First-principles data

Cs2AgRhBr6 in Fm-3m / r2SCAN+rVV10 / shortest Rh–Br bond length 2.52 Å / shortest Ag–Br bond length 2.78 Å / shortest Cs–Br bond length 3.75 Å
SrPuI6 in C2/c / r2SCAN+rVV10 / calculated direct gap E_g^dir 0.64 eV / calculated E_g (with SOC) 0.66 eV